Simulation summary

Co₅Ga (space group C2/m) | DFT (r2SCAN) (remark: metallic, and in good metals electrons carry most of the heat) | Wiedemann–Franz estimate of the electron thermal conductivity in PBEsol at 300 K: 110 W/m-K | bulk-to-shear modulus ratio: 2.56 | longitudinal acoustic velocity: 5.66 km/s | S-wave velocity VS: 2.87 km/s | mean sound velocity vm: 3.22 km/s | TD: 427 K | κph,min: 1.3 W/m-K
CaPtAl (space group Pnma) | DFT (r2SCAN) (remark: metallic, and in good metals electrons carry most of the heat) | Wiedemann–Franz electronic thermal conductivity at 300 K: 33 W/m-K | bulk-to-shear modulus ratio: 2.70 | longitudinal acoustic velocity: 4.30 km/s | S-wave velocity VS: 2.14 km/s | mean sound velocity vm: 2.40 km/s | TD: 264 K | κph,min: 0.65 W/m-K